First-principles data

[WC] AgCu5 (space group P4/mmm), +1.5% uniaxial strain along [110]: density of states within about 0.2 eV of the Fermi level = 0.299 states/eV per atom, energy relative to the unstrained cell = -0.100 meV/atom, uniaxial stress, positive in tension = -0.244 GPa
[WC] Zn2MgSb2 (space group P-3m1): density of states within about 0.2 eV of the Fermi level = 0.183 states/eV per atom
[r2SCAN] Ti4PAsBiSb (space group P2/m), +3% biaxial strain in the (001) plane, other dimensions held: density of states within about 0.2 eV of the Fermi level = 0.647 states/eV per atom, energy relative to the unstrained cell = 23.92 meV/atom, mean in-plane stress, positive in tension = 6.265 GPa
[BEEF-vdW] Zr3CN2 (space group Immm): density of states within about 0.2 eV of the Fermi level = 0.296 states/eV per atom
[SCAN+rVV10] AlAu2In (space group P4/mmm): density of states within about 0.2 eV of the Fermi level = 0.343 states/eV per atom, mean Fermi velocity = 11.41 10⁵ m/s
[LDA] TlCr2 (space group I4/mmm): density of states within about 0.2 eV of the Fermi level = 0.916 states/eV per atom, mean Fermi velocity = 3.087 10⁵ m/s
[PBEsol+SOC] NiSc (space group Pm-3m): density of states within about 0.2 eV of the Fermi level = 0.670 states/eV per atom, mean Fermi velocity = 5.834 10⁵ m/s
[r2SCAN] Al4Ni3Fe (space group P4/mmm), +2.4% biaxial strain in the (100) plane: density of states within about 0.2 eV of the Fermi level = 0.578 states/eV per atom, energy relative to the unstrained cell = 11.17 meV/atom, mean in-plane stress, positive in tension = 6.101 GPa
[rev-vdW-DF2] Sr3InO (space group Pm-3m), +2% biaxial strain in the (001) plane: density of states within about 0.2 eV of the Fermi level = 0.901 states/eV per atom, energy relative to the unstrained cell = 2.026 meV/atom, mean in-plane stress, positive in tension = 0.711 GPa
[LDA] Ge2In2S5 (space group P-3m1): density of states within about 0.2 eV of the Fermi level = 0.213 states/eV per atom
[PBEsol] AuLa2Ge (space group Amm2), on the lattice of La2RhGe: density of states within about 0.2 eV of the Fermi level = 0.799 states/eV per atom, mean Fermi velocity = 3.119 10⁵ m/s, Drude plasma energy (mean over directions) = 3.387 eV, resistivity times mean free path, ρλ (mean over directions) = 15.84 10⁻¹⁶ Ω m²
[optB86b-vdW] C54 titanium digermanide, -0.5% biaxial strain in the (001) plane: density of states within about 0.2 eV of the Fermi level = 0.371 states/eV per atom, energy relative to the unstrained cell = 0.601 meV/atom, mean in-plane stress, positive in tension = -1.093 GPa
[r2SCAN] NbTaHf2Ge2 (space group Immm), +4.5% shear strain between [001] and [010]: density of states within about 0.2 eV of the Fermi level = 0.417 states/eV per atom, energy relative to the unstrained cell = 9.588 meV/atom, shear stress = 3.724 GPa
[HSEsol] Nb4C2PS (space group P-6m2): density of states within about 0.2 eV of the Fermi level = 0.315 states/eV per atom
[HSE06] LiRh2Zr (space group P4/mmm), +1.2% shear strain between [110] and [001]: density of states within about 0.2 eV of the Fermi level = 0.354 states/eV per atom, mean Fermi velocity = 6.471 10⁵ m/s, energy relative to the unstrained cell = 0.417 meV/atom, shear stress = 0.771 GPa
[PBEsol] CuZr2As4 (space group P-4m2): density of states within about 0.2 eV of the Fermi level = 0.252 states/eV per atom
[rev-vdW-DF2] Ti3VGa2N2 (space group P3m1): density of states within about 0.2 eV of the Fermi level = 0.513 states/eV per atom
[MS1] VMo2Si3 (space group Amm2): density of states within about 0.2 eV of the Fermi level = 0.485 states/eV per atom
[HSE06] Ir2CaSiP (space group I4mm), on the lattice of CaCo2SiP: density of states within about 0.2 eV of the Fermi level = 0.225 states/eV per atom
[HSE06] MgAu2Al (space group P63/mmc): density of states within about 0.2 eV of the Fermi level = 0.187 states/eV per atom, shear modulus (Hill average) = 49.08 GPa, Young's modulus (Hill average) = 127.7 GPa, elastic constant C11 = 183.7 GPa, elastic constant C12 = 84.74 GPa, elastic constant C13 = 62.76 GPa
[r²SCAN+SOC] In2B3As2Sb3 (space group R3m): density of states within about 0.2 eV of the Fermi level = 0.176 states/eV per atom
[PBEsol] Rh3Pt (space group Cmmm), on the lattice of PtPd3: density of states within about 0.2 eV of the Fermi level = 1.649 states/eV per atom, mean Fermi velocity = 3.787 10⁵ m/s
[r2SCAN] Ta4N2PAs (space group P-6m2): density of states within about 0.2 eV of the Fermi level = 0.450 states/eV per atom
[LDA] Ga2InPSb2 (space group P3m1), at 6 GPa: density of states within about 0.2 eV of the Fermi level = 0.089 states/eV per atom
[optB88-vdW] ZrLu2N2 (space group R-3m): density of states within about 0.2 eV of the Fermi level = 0.473 states/eV per atom
[PBEsol] LiO8 (space group C2): density of states within about 0.2 eV of the Fermi level = 0.286 states/eV per atom
[PBEsol] NiV2Si2 (space group P4/mbm), on the lattice of Ti2NiSi2: density of states within about 0.2 eV of the Fermi level = 0.965 states/eV per atom
[PBEsol+SOC] Bi2ScLi3 (space group P-3m1): density of states within about 0.2 eV of the Fermi level = 0.223 states/eV per atom
[HISS] Ta2NbSi2 (space group P4/mbm): density of states within about 0.2 eV of the Fermi level = 0.418 states/eV per atom
[r2SCAN] kotulskite (PdTe) (space group P63/mmc), +1.2% biaxial strain in the (10-10) plane: density of states within about 0.2 eV of the Fermi level = 0.516 states/eV per atom, mean Fermi velocity = 5.695 10⁵ m/s, Drude plasma energy (mean over directions) = 5.613 eV, resistivity times mean free path, ρλ (mean over directions) = 11.11 10⁻¹⁶ Ω m², energy relative to the unstrained cell = 1.807 meV/atom, mean in-plane stress, positive in tension = 1.116 GPa
[HSE06] NiV5 (space group Cmmm), on the lattice of V5Pt: density of states within about 0.2 eV of the Fermi level = 0.722 states/eV per atom
[SCAN+rVV10] diniobium trioxide (Nb2O3) (space group C2/c): density of states within about 0.2 eV of the Fermi level = 0.231 states/eV per atom